Simulation summary

The neutral phosphorus vacancy (VP) in tetragonal CaPt7Sb2P2 (I4/mmm, No. 139) (periodic cell with 24 atoms) was studied in HSE06 (remark: doubtful: the average over energy may be far from the value at the Fermi level itself, and can even change the other way), where its density of states within about 0.4 eV of the Fermi level equals 0.251 states/eV per atom.
Within r2SCAN, substitutional nickel on the aluminum site (NiAl) (next to 9 Al and 3 Mo) in rhombohedral intermetallic MoAl5 (R-3c, No. 167) (1-in-40 replacement) is found to have a density of states within about 0.4 eV of the Fermi level of 0.224 states/eV per atom.
Within rev-vdW-DF2, the neutral aluminum vacancy (VAl) in tetragonal intermetallic MgPt9Al2 (P4/mmm, No. 123) (periodic cell with 48 atoms) is found to have a density of states within about 0.4 eV of the Fermi level of 0.690 states/eV per atom.
Within mBEEF, substitutional palladium on the aluminum site (PdAl) in rhombohedral Ti3AlC (titanium aluminum carbide) (R-3m, No. 166) (1-in-7 replacement) is found to have a density of states within about 0.4 eV of the Fermi level of 0.632 states/eV per atom.
Within LDA, neutral hydrogen at an interstitial site (H_i) in trigonal intermetallic Ni3Cu2Al (P-3, No. 147) (periodic cell with 36 atoms) is found to have a density of states within about 0.4 eV of the Fermi level of 0.815 states/eV per atom.
rhombohedral intermetallic Pt5Pd3 (R-3m, No. 166) was studied in vdW-DF-C09, where its density of states within about 0.4 eV of the Fermi level equals 1.609 states/eV per atom.
Within r2SCAN, substitutional iridium on the platinum site (IrPt) (next to 1 Al, 2 Ge, 4 Pt and 4 Sc) in orthorhombic Sc2Pt4AlGe (scandium platinum aluminum germanide) (Amm2, No. 38) (1-in-12 replacement) is found to have a density of states within about 0.4 eV of the Fermi level of 0.331 states/eV per atom.
Within PBEsol, neutral antisite calcium on the rhodium sublattice (CaRh) in orthorhombic intermetallic CaMg4Rh (Pmma, No. 51) (periodic cell with 48 atoms) is found to have a density of states within about 0.4 eV of the Fermi level of 0.560 states/eV per atom.
Within LDA, substitutional tantalum on the scandium site (TaSc) in hexagonal Sc2Se (scandium selenide) (P63/mmc, No. 194) (1-in-16 replacement) is found to have a density of states within about 0.4 eV of the Fermi level of 1.228 states/eV per atom.
Within HSE06, the neutral nickel vacancy (VNi) (site 1 of 3) in hexagonal Ni7B3 (nickel boride) (P63mc, No. 186) (periodic cell with 40 atoms) is found to have a density of states within about 0.4 eV of the Fermi level of 0.327 states/eV per atom.
rhombohedral La8As3NS3 (R-3m, No. 166) was studied in GAM, where its density of states within about 0.4 eV of the Fermi level equals 1.138 states/eV per atom.
monoclinic BaSrCaTaO6 (Cm, No. 8) was studied in TPSS, where its density of states within about 0.4 eV of the Fermi level equals 0.881 states/eV per atom.